When HfGd4N5 [R-3m, No. 166] is calculated with r2SCAN, the computed band-gap energy is 0.00 eV.
We ran an optimally tuned hybrid with spin-orbit coupling on AlSbO4 [P-421m, No. 113] and found that its computed band-gap energy is 4.89 eV.
We ran HSE06 on TiCd30Se32 [P-43m, No. 215] and found that its computed band-gap energy is 1.63 eV.
We ran r2SCAN on Sn4Pt3Se4 [P1, No. 1] and found that its computed band-gap energy is 0.46 eV.
When Si2CN4 [Aea2, No. 41] is calculated with HSE06, the computed band-gap energy is 5.79 eV.
We ran HSE06 on ZrBa2Se4 [P42/ncm, No. 138] and found that its computed band-gap energy is 1.19 eV.
When SrBaNa2K2O4 [P-3m1, No. 164] is calculated with HSE06, the computed band-gap energy is 2.78 eV.
We ran an optimally tuned hybrid with spin-orbit coupling on BaAcAgTe3 [Pnma] and found that its computed band-gap energy is 1.99 eV.
We ran HSE06 on Ba5K2S2 [P-3m1, No. 164] and found that its computed band-gap energy is 0.00 eV.
We ran HSE06 on Pb2CaSrO6 [R3, No. 146] and found that its computed band-gap energy is 2.75 eV.
We ran an optimally tuned hybrid on MgBe12C5N2 [R-3m] and found that its computed band-gap energy is 2.51 eV.
We ran HSE06 on InScI6 [R3, No. 146] and found that its computed band-gap energy is 2.49 eV.
When ZnLi2Se2 [Pmm2, No. 25] is calculated with HSE06, the computed band-gap energy is 2.81 eV.
We ran HSE06 on Li2KP [Pmmn, No. 59] and found that its computed band-gap energy is 1.69 eV.
When Al3Co3Si [R-3m, No. 166] is calculated with r2SCAN, the computed band-gap energy is 0.00 eV.
We ran HSE06 on K2C2O4 [Pbam] and found that its computed band-gap energy is 4.39 eV.